Task: estimate the r²SCAN+U result for AsMnO6Pd (space group C2/c).
Answer: magnetisation μ_0M 0.51 T

Q: What does DFT (r2SCAN) give for Sn3Y5 (space group I4/mcm)?
A: The Y 4d orbital occupancy per atom is 2.0, the normalized first moment of the occupied Y 4d projected density of states about E_F is -1.73 eV, the Sn 5s orbital occupancy per atom is 1.3, the normalized first moment of the occupied Sn 5s projected density of states about E_F is -7.56 eV, the Sn 5p orbital occupancy per atom is 3.2 and the normalized first moment of the occupied Sn 5p projected density of states about E_F is -2.24 eV.

Task: estimate the DFT (r2SCAN) result for Ga4NiPdSc2 (space group Amm2).
Answer: shear modulus 60.9 GPa, elastic modulus (E) 156 GPa, lateral contraction ratio ν 0.28, ρ_calc 6.89 g/cm3, B 118 GPa and universal anisotropy 0.72

Task: estimate the DFT (r2SCAN) result for Mg4IrBi (space group C2/c).
Answer: unscreened Drude plasma frequency ħω_p 2.54 eV, minimum unscreened ħω_p over polarizations 2.00 eV, lowest plasmon energy 11.22 eV, opaque-surface solar absorptance α_sol 52 %, visible light transmittance of a 10 nm film 31 % and width of the hyperbolic region 0.00 eV

Q: What does r²SCAN+rVV10 give for Cl4IrK (space group C2/c)?
A: The EFG V_zz (K) is 1.90 ×10²¹ V/m², the η_Q(K) is 0.89, the magnitude of C_Q(K) is 2.77 MHz and the highest K NQR frequency is 1.56 MHz.

Task: estimate the DFT (r2SCAN) result for MgNi5P (space group P4/mmm).
Answer: EFG V_zz (Mg) -0.19 ×10²¹ V/m², η_Q(Mg) 0.00, magnitude of C_Q(Mg) 0.902 MHz, highest Mg NQR frequency 0.270 MHz, EFG V_zz (P) 1.95 ×10²¹ V/m² and η_Q(P) 0.00

Task: estimate the hybrid DFT (HSE06) result for C9H11N3O4 (space group P21).
Answer: theoretical energy band gap 2.9 eV

Task: estimate the DFT (r2SCAN) result for Cu3Pd2Y2 (space group C2/m).
Answer: K_0 108 GPa

Q: What does DFT (r2SCAN) give for AlCoNbNi (space group F-43m)?
A: The cell volume per atom is 13 Å^3/atom.

Q: What does r²SCAN+rVV10 give for Zn(C2NF3)2(AsF6)2 (space group P21/c)?
A: The Pugh's ratio B/G is 2.42, the v_l is 2.92 km/s, the transverse sound velocity is 1.51 km/s, the average elastic wave velocity v_m is 1.69 km/s, the characteristic Debye temperature Θ is 213 K and the minimum lattice contribution to the thermal conductivity is 0.60 W m-1 K-1.

Task: estimate the DFT (r2SCAN) result for Hf2MgRh2 (space group P4/mbm).
Answer: EFG V_zz (Mg) 2.74 ×10²¹ V/m², η_Q(Mg) 0.00, magnitude of C_Q(Mg) 13.2 MHz, highest Mg NQR frequency 3.96 MHz, EFG V_zz (Hf) 16.3 ×10²¹ V/m² and η_Q(Hf) 0.55

Task: estimate the r²SCAN shifted to the HSE06 gap result for CsF3H2 (space group P2_12_12_1).
Answer: refractive index n_a at 589 nm 1.40, refractive index n along [010] at λ = 589 nm 1.41 and refractive index n_c at 589 nm 1.40